{"formula": "rhombohedral Cd1 F6 Pt1", "sg": "R-3", "case": "neutral Cd monovacancy, 32-atom cell", "xc": "DFT-r2SCAN", "net spin magnetization integrated over the cell [μB]": 2, "highest spin magnetic moment among all atomic sites [μB]": 0.240}
{"formula": "rhombohedral Al1 Ga1 P2", "sg": "R3m", "case": "neutral Al-on-P antisite defect (next to 3 Ga and 1 P), 28-atom cell", "xc": "r2SCAN+rVV10", "net spin magnetization integrated over the cell [μB]": 1.991, "highest spin magnetic moment among all atomic sites [μB]": 0.137}
{"formula": "GeSi2", "sg": "Cm", "case": "neutral Si vacancy (site 2 of 8), 36-atom cell", "xc": "DFT-PBEsol", "remark": "doubtful", "net spin magnetization integrated over the cell [μB]": 0.446, "highest spin magnetic moment among all atomic sites [μB]": 0.116}
{"formula": "GeSi2N4", "sg": "P21/m", "case": "neutral N interstitial, 28-atom cell", "xc": "AM05", "net spin magnetization integrated over the cell [μB]": 1, "highest spin magnetic moment among all atomic sites [μB]": 0.541}
{"formula": "rhombohedral nickel monoxide", "sg": "R-3m", "case": "neutral O monovacancy, 28-atom cell", "xc": "DFT-PBE", "net spin magnetization integrated over the cell [μB]": 0.000, "highest spin magnetic moment among all atomic sites [μB]": 1.325}
{"formula": "trigonal Mg1 O4 Zn3", "sg": "P3m1", "case": "Cu incorporated on the Mg sublattice, 1 in 4", "xc": "DFT-r2SCAN", "net spin magnetization integrated over the cell [μB]": 0.999, "highest spin magnetic moment among all atomic sites [μB]": 0.683}
{"formula": "ScBiAl2O6", "sg": "R3", "case": "Sn substituting for Bi, 1 in 4", "xc": "mBJ", "net spin magnetization integrated over the cell [μB]": 1, "highest spin magnetic moment among all atomic sites [μB]": 0.441}
{"formula": "Ga3AlAs4", "sg": "P3m1", "case": "neutral Ga vacancy (site 1 of 3), 32-atom cell", "xc": "DFT-PBE", "remark": "doubtful", "net spin magnetization integrated over the cell [μB]": 0.069, "highest spin magnetic moment among all atomic sites [μB]": 0.015}
{"formula": "Cd3S2Se", "sg": "P3m1", "case": "As substituting for Se (site 2 of 2), 25% As", "xc": "DFT (LDA)", "remark": "doubtful", "net spin magnetization integrated over the cell [μB]": 0.205, "highest spin magnetic moment among all atomic sites [μB]": 0.088}
{"formula": "trigonal Ga1 In1 P2", "sg": "P3m1", "case": "neutral P-on-Ga antisite defect (site 1 of 3), 36-atom cell", "xc": "DFT-PBE", "remark": "doubtful", "net spin magnetization integrated over the cell [μB]": 0.209, "highest spin magnetic moment among all atomic sites [μB]": 0.026}
{"formula": "InGaSe2", "sg": "P-6m2", "case": "neutral F interstitial, 32-atom cell", "xc": "PBE+D3(BJ)", "remark": "doubtful", "net spin magnetization integrated over the cell [μB]": 0.221, "highest spin magnetic moment among all atomic sites [μB]": 0.022}
{"formula": "cubic titanium orthosilicate", "sg": "F-43m", "case": "F incorporated on the O sublattice, 25% F", "xc": "vdW-DF2", "net spin magnetization integrated over the cell [μB]": 1, "highest spin magnetic moment among all atomic sites [μB]": 0.908}